First-principles data

Within ωB97X-D3(BJ), gaseous WHF4 (name: tetrafluorohydridotungsten) is found to have a lowest Hirshfeld spin population on one F atom of 0.00 and a highest Hirshfeld spin population on one F atom of 0.10.

Within r2SCAN, the 90° partial dislocation of Shockley type in AlAs (aluminum arsenide) (F4̄3m, no. 216) (Burgers vector 1/6⟨112⟩, line along ⟨110⟩, glide plane (111), core structure: glide set, with the double-period reconstruction, dipole array with cores 20 Å apart) (remark: not checked against measurements) is found to have a shortest Al-As bond (at the Al core) of 2.40 Å, a longest Al-As bond (at the Al core) of 2.60 Å, a shortest Al-Al bond (at the Al core) of 2.57 Å and a longest Al-Al bond (at the Al core) of 2.58 Å.

Ru2 cluster adsorbed on clean TiC(100) (lowest flat-lying form) was studied in r2SCAN+rVV10, where its shortest Ru-Ru distance within the cluster equals 2.60 Å, its shortest distance to a surface C atom equals 1.96 Å, its net Bader charge on the cluster equals 0.14 e, its net Hirshfeld spin moment on the cluster equals 0.1 μB and its adhesion energy against the free cluster frozen in this shape (positive if bound) equals 7.24 eV.

Within r2SCAN with spin–orbit coupling + Boltzmann transport with a constant mean free path, Pd₅GaAs (palladium gallium arsenide) (P4/mmm, no. 123) (r2SCAN structure) (remark: the same calculation in r2SCAN missed its lab check) is found to have an ordinary weak-field Hall coefficient at 295 K (negative if electron-like) (field along a) of 2.21 ×10⁻¹⁰ m³/C, an ordinary weak-field Hall coefficient at 295 K (negative if electron-like) (field along c) of 0.360 ×10⁻¹⁰ m³/C and an ordinary weak-field Hall coefficient at 295 K (negative if electron-like) (averaged over directions) of 1.59 ×10⁻¹⁰ m³/C.

Within B2GP-PLYP-D3(BJ)//ωB97X-D3(BJ), the gas-phase dissociative ionization e⁻ + tBu-dad → (CH3)3CNCH⁺ + (CH3)3CNCH + 2 e⁻ (parent molecule: 1,4-di-tert-butyl-1,4-diazabutadiene) (remark: this method's mean absolute error is over its lab check's limit) is found to have a thermochemical threshold energy at 0 K of 9.54 eV.

B* on Ta(110) (1.6 B atoms/nm², most stable site) was studied in BEEF-vdW on rescaled rev-vdW-DF2 geometries (remark: the same calculation in rev-vdW-DF2 missed its lab check on pure metals), where its adsorption energy (B taken from gaseous BH3 minus 3/2 H2, negative if exothermic) equals -0.97 eV.

The 16 O atoms (those within 4 Å of the defect) at an O vacancy holding one H (charge +1; as H on metal; the missing O was bonded to 3 In and 1 Zn; nearest metals Zn at 2.2 Å, In at 2.2 Å, In at 2.3 Å, In at 2.3 Å and Zn at 3.4 Å) in amorphous In-Zn-O with In:Zn = 2:1 was studied in r2SCAN (remark: not checked against measurements; a learned potential made the glass; without the cell's charged background, about 0.2 eV higher per unit of positive charge), where its mean initial-state O 1s binding-energy shift (relative to the same atoms without the defect) equals -0.06 eV.

Se-substituted InAs (F-43m, 3.12% Se occupancy on the As site, 5.6×10²⁰ cm⁻³) (periodic array of neutral dopants, at the undoped r2SCAN+rVV10 lattice, no spin-orbit coupling) was studied in TASK on r2SCAN geometries (remark: not checked against measurements), where its band velocity relative to the undoped band's (corrected for the array's band folding, at the Fermi surface) equals 0.99, its spectral weight kept by the unfolded band (at the Fermi surface) equals 96 %, its share of the band on Se (at the Fermi surface) equals 1.9 % and its share of the band on the replaced atom before doping (at the Fermi surface) equals 1.3 %.